Simulation summary

Formula  System  Functional  Remark  Result
aqueous oxidation of the Si-As bond of Si(OH)3-AsH2 (a cluster model of arsenic-doped silicon) by HO2⁻  3 further explicit waters, etchant at 1 mol/L, multistep oxidation  ωB97M-V/C-PCM//B3LYP-D4  this method missed its lab check; the change with temperature is unreliable  log₁₀(k_TST/s⁻¹) per bond (80 °C, [etchant] = 1 M) 6.6
the aqueous cleavage of the Si-Si bond of SiH(OSiH3)(SiH3)-SiH3 (a cluster model of silicon's native oxide) by HF  3 further explicit waters, etchant at 1 mol/L, associative path  DLPNO-CCSD(T)/CBS//B3LYP-D4 plus ωB97M-V/SMD solvation  this method missed its lab check; the change with temperature is unreliable  log₁₀(k_TST/s⁻¹) per bond (80 °C, [etchant] = 1 M) -4.1
Si-O bond breaking by H2O in the water-solvated Si(OH)₃-OSiF₃ cluster model of SiO₂  3 further explicit waters, in pure water, associative path  r2SCAN-D4/SMD//B3LYP-D4  this method missed its lab check; the change with temperature is unreliable  log10 k (Eyring, per bond, k in s⁻¹, 80 °C, pure water) 1.7; log10 k (Eyring, per bond, k in s⁻¹, 160 °C, pure water) 2.0
HCl attack on a Ga(OH)₂(H₂O)-AsH₂ cluster representing GaAs with Ga–As bond rupture in aqueous medium  3 further explicit waters, etchant at 1 mol/L, its parts already together, direct path with no adduct  r2SCAN-D4/SMD//B3LYP-D4  this method missed its lab check; the change with temperature is unreliable; a lower path may exist; the metal has fewer neighbors than in many solids, so may react far more easily than its film; the metal may hold too few waters; ωB97M-V's barriers on metals are below measured ones  log10 of the Eyring rate constant per bond (s⁻¹) at 80 °C and 1 M preassociated etchant 1.6
the aqueous cleavage of the Ge-Ge bond of GeH(SiH3)2-GeH3 (a cluster model of SiGe) by F⁻  3 further explicit waters, etchant at 1 mol/L, direct path with no adduct  LC-ωPBE-D3(BJ)/SMD//B3LYP-D4  this method missed its lab check; the change with temperature is unreliable; ωB97M-V's barriers for Ge and SiGe are far above those from measured etch rates  log₁₀(k_TST/s⁻¹) per bond (80 °C, [etchant] = 1 M) -15.0
Si-Si scission by HF(aq) (Si model cluster: Si(OH)F₂-SiH₃)  3 further explicit waters, etchant at 1 mol/L, associative path  LC-ωPBE-D3(BJ)/SMD//B3LYP-D4  this method missed its lab check; the change with temperature is unreliable  log₁₀(k_TST/s⁻¹) per bond (80 °C, [etchant] = 1 M) -5.6
aqueous-phase Si–Ge bond scission in the SiGe cluster model Si(GeH₃)(OH)₂-GeH₃ by HF in the presence of HCl  3 further explicit waters, etchant at 1 mol/L, its parts already together, associative path  LC-ωPBE-D3(BJ)/SMD//B3LYP-D4  this method missed its lab check; the change with temperature is unreliable; ωB97M-V's barriers for Ge and SiGe are far above those from measured etch rates  log10 of the Eyring rate constant per bond (s⁻¹) at 80 °C and 1 M preassociated etchant -2.6
the aqueous cleavage of the Hf-O bond of Hf(OH)3-OHf(OH)3 (a cluster model of HfO2) by Cl⁻  3 further explicit waters, etchant at 1 mol/L, a path on which the metal first binds the new group  PBE0-D3(BJ)/SMD//B3LYP-D4  this method missed its lab check; the change with temperature is unreliable; the metal has fewer neighbors than in many solids, so may react far more easily than its film; the metal may hold too few waters; ωB97M-V's barriers on metals are below measured ones; forms with a further bridge, which can be much lower, were left out  log₁₀(k_TST/s⁻¹) per bond (80 °C, [etchant] = 1 M) 4.3
the aqueous oxidation of the Si-Si bond of SiH(SiH3)2-SiH3 (a cluster model of silicon) by H2O2 with HCl  3 further explicit waters, etchant at 1 mol/L, its parts already together, one-step oxidation  PBE0-D3(BJ)/SMD//B3LYP-D4  this method missed its lab check; the change with temperature is unreliable  log10 of the Eyring rate constant per bond (s⁻¹) at 80 °C and 1 M preassociated etchant -7.5
Si–F bond scission via acid hydrolysis with H₃O⁺(aq) in the post-halogen-etch silicon model cluster SiH(SiH₃)₂–F  3 further explicit waters, etchant at 1 mol/L, associative path  ωB97M-V/C-PCM//B3LYP-D4  this method missed its lab check; the change with temperature is unreliable; probably too high, as the hydronium must stay beside the bond  log₁₀(k_TST/s⁻¹) per bond (80 °C, [etchant] = 1 M) -2.4; log₁₀(k_TST/s⁻¹) per bond (160 °C, [etchant] = 1 M) -1.4
solution-phase Si-Si bond oxidation of SiHF₂-SiH₃ (Si cluster model, oxidizer: H₂O₂, solvent: water)  3 further explicit waters, etchant at 1 mol/L, multistep oxidation  LC-ωPBE-D3(BJ)/SMD//B3LYP-D4  this method missed its lab check; the change with temperature is unreliable  log₁₀(k_TST/s⁻¹) per bond (80 °C, [etchant] = 1 M) 0.1
Zr(OH)₃-NH₂ + HCl reaction in water (Zr–N cleavage, cluster model of an oxidized Zr nitride surface)  3 further explicit waters, etchant at 1 mol/L, its parts already together, a path on which the metal first binds the new group  LC-ωPBE-D3(BJ)/SMD//B3LYP-D4  this method missed its lab check; the change with temperature is unreliable; the metal has fewer neighbors than in many solids, so may react far more easily than its film; the metal may hold too few waters; ωB97M-V's barriers on metals are below measured ones  log10 of the Eyring rate constant per bond (s⁻¹) at 80 °C and 1 M preassociated etchant 4.2
Si–O bond cleavage in Si(OSiH₃)₂F-OSiH₃ (a cluster model of SiO₂) by F⁻ in aqueous solution  3 further explicit waters, etchant at 1 mol/L, associative path  LC-ωPBE-D3(BJ)/SMD//B3LYP-D4  this method missed its lab check; the change with temperature is unreliable  log₁₀(k_TST/s⁻¹) per bond (80 °C, [etchant] = 1 M) -1.4
the aqueous oxidation of the Si-Si bond of SiH(SiH3)F-SiH3 (a cluster model of silicon) by H2O2  3 further explicit waters, etchant at 1 mol/L, multistep oxidation  PBE0-D3(BJ)/SMD//B3LYP-D4  this method missed its lab check; the change with temperature is unreliable  log₁₀(k_TST/s⁻¹) per bond (80 °C, [etchant] = 1 M) 1.9
peracetic acid-mediated oxidation of the Si–H bond of Si(GeH₃)₂F-H (a molecular model of SiGe) in water  3 further explicit waters, etchant at 1 mol/L, multistep oxidation  ωB97M-V/C-PCM//B3LYP-D4  this method missed its lab check; the change with temperature is unreliable  log₁₀(k_TST/s⁻¹) per bond (80 °C, [etchant] = 1 M) -3.0
hydrolytic cleavage of the silicon–carbon bond of the low-k organosilicate model compound Si(OSiH₃)(OH)₂-CH₃ by H₃O⁺ in aqueous acid  3 further explicit waters, etchant at 1 mol/L, dissociative path  PBE0-D3(BJ)/SMD//B3LYP-D4  this method missed its lab check; the change with temperature is unreliable; probably too high, as the hydronium must stay beside the bond  log₁₀(k_TST/s⁻¹) per bond (80 °C, [etchant] = 1 M) -13.6; log₁₀(k_TST/s⁻¹) per bond (160 °C, [etchant] = 1 M) -10.5